First-principles data

r²SCAN gives the 119Sn Mössbauer spectrum of V12WSn3 (Pmmm) a site-averaged isomer shift δIS (CaSnO₃ or SnO₂ reference) of 1.46 mm/s.
r²SCAN gives tin-119 Mössbauer spectra of Sr₂Pt₄Sn₃Bi (#115) a site-averaged isomer shift δIS (CaSnO₃ or SnO₂ reference) of 1.76 mm/s.
r²SCAN gives tin-119 Mössbauer spectra of Sr₂ScZn₃Sn₄ (#115) a site-averaged isomer shift δIS (CaSnO₃ or SnO₂ reference) of 2.03 mm/s.
r²SCAN predicts that tin-119 Mössbauer spectra of La₃Sn₅ (#63) has a site-averaged isomer shift δIS (CaSnO₃ or SnO₂ reference) of 2.14 mm/s.
r²SCAN predicts that tin-119 Mössbauer spectra of Ca₂PdSn₈ (#123) has a site-averaged isomer shift δIS (CaSnO₃ or SnO₂ reference) of 2.55 mm/s.
r²SCAN gives tin-119 Mössbauer spectra of Ba₂Au₃AlSn₄ (#115) a site-averaged isomer shift δIS (CaSnO₃ or SnO₂ reference) of 2.04 mm/s.
r²SCAN gives tin-119 Mössbauer spectra of SrAuSn₄ (#63) a site-averaged isomer shift δIS (CaSnO₃ or SnO₂ reference) of 2.45 mm/s.
r²SCAN predicts that the 119Sn Mössbauer spectrum of Ca3Cu2Sn4 (C2/m) has a site-averaged isomer shift δIS (CaSnO₃ or SnO₂ reference) of 2.00 mm/s.
r2SCAN+rVV10 gives tin-119 Mössbauer spectra of C₁₂H₃₂N₂O₂₀P₄Sn₆ (#2) a site-averaged isomer shift δIS (CaSnO₃ or SnO₂ reference) of 3.08 mm/s.
r²SCAN predicts that the 119Sn Mössbauer spectrum of Au4Zn2Sn3 (C2/m) has a site-averaged isomer shift δIS (CaSnO₃ or SnO₂ reference) of 2.65 mm/s.
r²SCAN predicts that tin-119 Mössbauer spectra of Lu₆Ni₂Sn (#71) has a site-averaged isomer shift δIS (CaSnO₃ or SnO₂ reference) of 1.75 mm/s.
r²SCAN gives tin-119 Mössbauer spectra of Ca₅Sn₃O (#140) a site-averaged isomer shift δIS (CaSnO₃ or SnO₂ reference) of 1.99 mm/s.
r²SCAN gives the 119Sn Mössbauer spectrum of AgAuSn2 (P21/m) a site-averaged isomer shift δIS (CaSnO₃ or SnO₂ reference) of 2.56 mm/s.
r²SCAN predicts that tin-119 Mössbauer spectra of MgIn₄Sn₃ (#71) has a site-averaged isomer shift δIS (CaSnO₃ or SnO₂ reference) of 2.81 mm/s.
r²SCAN gives the 119Sn Mössbauer spectrum of Ca3LaSn2 (Pmc21) a site-averaged isomer shift δIS (CaSnO₃ or SnO₂ reference) of 1.82 mm/s.
r²SCAN predicts that tin-119 Mössbauer spectra of ordered Ba₀.₅Sr₀.₅Sn₃ (#187) has a site-averaged isomer shift δIS (CaSnO₃ or SnO₂ reference) of 2.49 mm/s.
r²SCAN predicts that tin-119 Mössbauer spectra of Y₂Co₃Sn₅ (#36) has a site-averaged isomer shift δIS (CaSnO₃ or SnO₂ reference) of 1.82 mm/s.
r²SCAN gives tin-119 Mössbauer spectra of La₉Sn₃N₂ (#164) a site-averaged isomer shift δIS (CaSnO₃ or SnO₂ reference) of 1.77 mm/s.
r²SCAN gives tin-119 Mössbauer spectra of LiPrSn (#186) a site-averaged isomer shift δIS (CaSnO₃ or SnO₂ reference) of 1.81 mm/s.
r²SCAN gives tin-119 Mössbauer spectra of MgRh₄Sn₆ (#121) a site-averaged isomer shift δIS (CaSnO₃ or SnO₂ reference) of 1.91 mm/s.
r²SCAN predicts that the 119Sn Mössbauer spectrum of La2CeNiPt2Sn3 (Amm2) has a site-averaged isomer shift δIS (CaSnO₃ or SnO₂ reference) of 1.87 mm/s.
r²SCAN gives tin-119 Mössbauer spectra of SrLaSn₂ (#26) a site-averaged isomer shift δIS (CaSnO₃ or SnO₂ reference) of 1.97 mm/s.
r²SCAN gives the 119Sn Mössbauer spectrum of Sr2PdSn2 (C2/m) a site-averaged isomer shift δIS (CaSnO₃ or SnO₂ reference) of 1.99 mm/s.
r²SCAN predicts that tin-119 Mössbauer spectra of triclinic Sn₂P₂O₇ has a site-averaged isomer shift δIS (CaSnO₃ or SnO₂ reference) of 3.39 mm/s.
r²SCAN gives tin-119 Mössbauer spectra of HfFe₆Sn₆ (#191) a site-averaged isomer shift δIS (CaSnO₃ or SnO₂ reference) of 1.73 mm/s.
r²SCAN gives tin-119 Mössbauer spectra of Ba₂Sn₈Sb (#2) a site-averaged isomer shift δIS (CaSnO₃ or SnO₂ reference) of 2.52 mm/s.